compound	symmetry	theory	mean Bader basin volume (Sr) [Å³]	mean Bader basin volume (Zn) [Å³]	mean Bader basin volume (Al) [Å³]
SrZn$_6$Al$_4$	P$\bar{6}$m2	r²SCAN	19.4	19.5	15.2